Calculated properties

The etch step (*NH)SiF3 + HF(g) → *NH2 + SiF4(g) (HF breaking the last Si-N back bond) on α-cristobalite SiO$_2$(101) surface with 4.9 single silanols/nm² (simulation cell of 1.63 nm²) was studied in HSE06-D3(BJ)//r²SCAN+rVV10 (remark: r2SCAN+rVV10 missed its lab check on barriers; the reference surface relaxed to a lower form; the saddle covers only part of the step), where its reaction barrier measured from the adsorbed initial state equals 0.93 eV, its transition state energy E$_{TS}$ referenced to the free reactants equals 0.37 eV and its reverse barrier height (from an intermediate state) equals 1.07 eV.